Computed values

fcc calcium [Fm-3m, no. 225] by PBEsol -> N(E) within ~0.2 eV of EF 1.286 states/eV per atom, mean Fermi velocity ⟨vF⟩ 3.621 10⁵ m/s, direction-averaged Drude plasma frequency 4.105 eV, mean ρ0 × λ over crystal directions 11.82 10⁻¹⁶ Ω m²
tetragonal ordered Hf0.5Zr0.25Ti0.25N [P4mm, no. 99] by PBE -> N(E) within ~0.2 eV of EF 0.366 states/eV per atom
tetragonal Al2NiRh [P4/mmm, no. 123] by PBE+SOC -> N(E) within ~0.2 eV of EF 0.425 states/eV per atom, mean Fermi velocity ⟨vF⟩ 4.704 10⁵ m/s
fluorite-type cobalt disilicide, under an applied pressure of 4 GPa by AM05 -> N(E) within ~0.2 eV of EF 0.329 states/eV per atom, mean Fermi velocity ⟨vF⟩ 7.669 10⁵ m/s, direction-averaged Drude plasma frequency 6.561 eV, mean ρ0 × λ over crystal directions 9.078 10⁻¹⁶ Ω m² [experimental value: CoSi2 (Fm-3m) at ambient pressure: plasma energy = 5.8 eV (optical)]